Ca<sub>6</sub>MgAg<sub>2</sub> (Immm, No. 71) by DFT (r2SCAN) → density ρ 2.69 g/cc, signed distance to the hull of all other phases (positive above) 10 meV per atom, cohesive energy 2.39 eV atom⁻¹, Fermi-level density of states 0.89 per eV per atom
AgTe (C2/m, No. 12) by optB86b-vdW → density ρ 6.88 g/cc, signed distance to the hull of all other phases (positive above) 95 meV per atom, Fermi-level density of states 0.26 per eV per atom; vs experimental value: AgTe (empressite, Pnma): density = 7.51 g/cm³ (298 K)